First-principles data

r²SCAN predicts that the (010) surface of PbSn2Te3 (space group Immm) (9.5 Å film) has a calculated bandgap energy of 0.61 eV.